First-principles data

At the DFT (r2SCAN) level, EuCoO$_3$ perovskite(100) (10.6 Å slab) shows a magnetization M of 1.80 μB/atom.

At the vdW-DF level, a (001) film of In2HfO5 (about 11 Å thick (on the ordered crystal's own axes), with V for the outermost In) shows a magnetization M of 0.25 μB/atom.

At the SOGGA level, Mn$_2$FeGa(110) in Fm$\bar{3}$m, no. 225 (6.1 Å slab) shows a magnetization M of 2.02 μB/atom.

At the DFT-PBEsol level, Ir$_2$Pt$_2$Ni$_3$ in C2/m, no. 12 shows a magnetization M of 0.23 μB/atom.

According to hybrid DFT (HSE06), the (11-20) surface of CoNi3Cu2 in P3m1 (7.4 Å film) has a magnetization M of 0.78 μB/atom.

According to hybrid DFT (HSE06), La3SmN4 in Pm-3m has a magnetization M of 0.62 μB/atom.

According to DFT-PBEsol, RuTlTeO$_6$(11$\bar{2}$0) in P312, no. 149 (7.9 Å slab) has a magnetization M of 0.04 μB/atom.

At the DFT (LDA) level, Mn2Fe3Ni2 in C2/m (remark: not the ground state) shows a magnetization M of 0.07 μB/atom.

At the DFT-PBEsol level, the (001) surface of Ta2Mn in I4/mmm (4.8 Å film) shows a magnetization M of 0.25 μB/atom.

According to SOGGA, the (001) surface of CoPd2 in I4/mmm (16.6 Å film) has a magnetization M of 0.90 μB/atom.

According to DFT (r2SCAN), CuFeSb(11$\bar{2}$0) in R3m, no. 160 (4.1 Å slab) has a magnetization M of 1.14 μB/atom.

According to SOGGA11, RbCr$_5$S$_8$ in C2/m, no. 12 has a magnetization M of 1.07 μB/atom.

At the DFT (r2SCAN) level, the (10-10) surface of TiFeP in P-62m (20.4 Å film) (remark: doubtful) shows a magnetization M of 0.37 μB/atom.

According to hybrid DFT (HSE06), a slab model of the (010) surface of CrPt$_5$ (approximately 12 Å thick, with Au on the outermost Pt sites) has a magnetization M of 0.57 μB/atom.

According to rVV10, MoW₃ReS₉Te in Cm has a magnetization M of 0.04 μB/atom.

At the DFT (LDA) level, a slab model of the (110) surface of HfPdCu (approximately 7 Å thick, with Mn on the outermost Cu sites) shows a magnetization M of 0.77 μB/atom.

According to DFT (r2SCAN), Ca$_2$CoCu$_2$O$_5$ in Cmmm, no. 65 has a magnetization M of 0.28 μB/atom.

At the DFT-PBEsol level, FePd$_3$(11$\bar{2}$0) in R$\bar{3}$m, no. 166 (4.1 Å slab) shows a magnetization M of 1.04 μB/atom.

According to TM, VPtSe₃Te in Pm has a magnetization M of 0.17 μB/atom.

At the WC level, a slab model of the (0001) surface of Co (approximately 10 Å thick, with Rh on the outermost Co sites) shows a magnetization M of 1.16 μB/atom.

According to DFT-PBEsol, a slab model of the (11$\bar{2}$0) surface of RbMgCrBr$_6$ (approximately 10 Å thick, with I on the outermost Br sites) has a magnetization M of 0.33 μB/atom.

At the DFT-PBEsol level, the (001) surface of K2NiF4 in I4/mmm (6.5 Å film) (remark: not the ground state) shows a magnetization M of 0.29 μB/atom.

According to rVV10, a free-standing 2D crystal of MnS$_2$O$_6$F$_2$ in P$\bar{3}$, no. 147 (layer count 3) has a magnetization M of 0.45 μB/atom.

At the DFT (r2SCAN) level, CrPdAs(001) in Pnma, no. 62 (3.8 Å slab) shows a magnetization M of 1.26 μB/atom.

At the vdW-DF2 level, Fe$_4$CoAl$_2$(0001) in R$\bar{3}$m, no. 166 (11.5 Å slab) shows a magnetization M of 1.23 μB/atom.

At the DFT (r2SCAN) level, Cs$_4$CrTe$_4$(110) in I$\bar{4}$2m, no. 121 (21.2 Å slab) shows a magnetization M of 0.22 μB/atom.

According to hybrid DFT (HSE06), the (001) surface of GdLuO3 in Pnma (8.4 Å film) has a magnetization M of 1.40 μB/atom.

At the r²SCAN-L level, Co$_2$Ag$_2$Cu$_3$ in C2/m, no. 12 shows a magnetization M of 0.47 μB/atom.

According to HISS, MgMnBi$_2$S$_4$Br$_2$ in C2/m, no. 12 (remark: not the ground state) has a magnetization M of 0.50 μB/atom.

At the hybrid DFT (HSE06) level, NbCo(10$\bar{1}$0) in P6$_3$/mmc, no. 194 (4.3 Å slab) shows a magnetization M of 0.97 μB/atom.

At the DFT-PBEsol level, FeBi$_2$F$_8$(010) in C2/m, no. 12 (3.7 Å slab) shows a magnetization M of 0.36 μB/atom.

At the r²SCAN+rVV10 level, the (100) surface of SrCuCrAs2 in I-4m2 (6.0 Å film) shows a magnetization M of 0.60 μB/atom.